First-principles data

VGeO4 (space group P-421m), 2 + 2 superlattice | r2SCAN (remark: doubtful) | hole mass (harmonic mean over directions) 3.823 m_e
Al$_2$InGaP$_2$As$_2$ (space group P3m1), 3 + 3 superlattice | PBE | hole mass (harmonic mean over directions) 0.281 m_e
ScBN$_2$ (space group P3m1) | PBEsol | hole mass (harmonic mean over directions) 0.974 m_e
Zn4TeSeS2 (space group Cm), 1 + 1 superlattice | PBEsol | hole mass (harmonic mean over directions) 0.299 m_e
layered hexagonal aluminum nitride (space group P6$_3$/mmc) | PBEsol | hole mass (harmonic mean over directions) 0.521 m_e
InGaAl2P4 (space group P-4m2), 1 + 1 superlattice | PBE | hole mass (harmonic mean over directions) 0.266 m_e
Ge$_4$SSe$_3$ (space group Pm) | LDA | hole mass (harmonic mean over directions) 0.528 m_e
bismuth scandium aluminum oxide Bi$_2$ScAlO$_6$ (space group R3m), 1 + 1 superlattice | LDA | hole mass (harmonic mean over directions) 1.544 m_e
Zr2S3Te (space group C2) | PBE | hole mass (harmonic mean over directions) 1.204 m_e
Mo$_4$S$_4$Se$_3$Te (space group Pm) | rSCAN | hole mass (harmonic mean over directions) 0.931 m_e
AlBP$_2$ (space group P3m1) | WC | hole mass (harmonic mean over directions) 0.410 m_e
PbBr2 (space group P42/mnm) | LDA (VWN) | hole mass (harmonic mean over directions) 1.159 m_e
Ga3P2As (space group Cm) | PBEsol+D3(BJ) | hole mass (harmonic mean over directions) 0.200 m_e
MgCdGe$_2$As$_4$ (space group I$\bar{4}$), 1 + 1 superlattice | SCAN | hole mass (harmonic mean over directions) 0.116 m_e
InGaB2P2Sb2 (space group P3m1), 1 + 1 superlattice | PBE+D3 | hole mass (harmonic mean over directions) 0.258 m_e
lanthanum silver oxide LaAgO$_2$ (space group R$\bar{3}$m) | PBEsol (remark: doubtful) | hole mass (harmonic mean over directions) 1.265 m_e